Q: What does GGA-PBEsol give for Hf randomly substituted for Cu in copper (space group Fm-3m, No. 225) (c = 12.0/100 per lattice site)?
A: The minimum interatomic distance r_min for Hf-Hf pairs is 2.68 angstrom, the smallest separation between any hafnium atom and its nearest copper neighbour is 2.53 angstrom and the minimum interatomic distance r_min for Cu-Cu pairs is 2.32 angstrom.